Calculated properties

According to PBE0@PBE, neutral Bi on the Sb site in a sheet of BiSbTe$_{3}$ (20-atom supercell) has a theoretical largest energy gap near the Fermi level of 1.844 eV and a theoretical HOMO-LUMO energy gap ΔE$_{HL}$ of 1.844 eV.
At the HISS level, the tetragonal Rh$_{2}$MoO$_{6}$(001) surface [#136] (13.5-Å-thick slab) (remark: doubtful) shows an EA of 3.37 eV.
At the vdW-DF2 level, rhombohedral Y$_{3}$AlO [#166] shows a volume of 22.2 Å³ per atom.
According to v2-sregTM, a (110)-oriented slab of MoCr (~10 Å thick, outermost Cr replaced by Ti) has an electron work function of 4.90 eV.
At the PET-OMat-S (machine-learned potential) level, V substituting for Ti (site 2 of 2) in TiTaC2 [P2/m] (1 in 6) shows a substitution energy of 1.22 eV.
At the PET-OMAD-S (machine-learned potential) level, TaWCN [P-6m2] shows a ΔH$_{f}$ of -0.63 eV atom⁻¹.
At the WC level, the cubic SnSSe(001) surface [#216] (10.6-Å-thick slab) shows an ionization potential of 5.83 eV.
At the r2SCAN level, a La-on-Ca substitution in monoclinic CaY$_{2}$ZrAs$_{4}$ [#10] (site fraction 1/4) shows a density of states within about 0.4 eV of the Fermi energy of 0.144 states/eV per atom.
According to PBEsol, a neutral missing S atom (next to 4 Sc) in rhombohedral YSc$_{4}$CuS$_{8}$ [#160] (28-atom supercell, elemental reference states) has an E$_{form}$ of 4.40 eV.
According to r2SCAN+rVV10, a Cl-on-O substitution (1-fold site) in trigonal SrFeCr$_{2}$O$_{8}$ [#147] (site fraction 1/24) has a density of states within about 0.4 eV of the Fermi energy of 0.209 states/eV per atom, a spin polarization P close to the Fermi level of -68.77 %, a net spin magnetisation per cell of 15 μB and a maximum atom-resolved spin moment of 3.778 μB.
At the r2SCAN level, monoclinic Rb$_{2}$Cd$_{2}$OSe$_{2}$ [#12] shows an electron effective mass m* of 0.23 mₑ.
According to r2SCAN+D3(BJ), NdOI [P4/nmm] has a net spin moment of 1.00 μB/atom.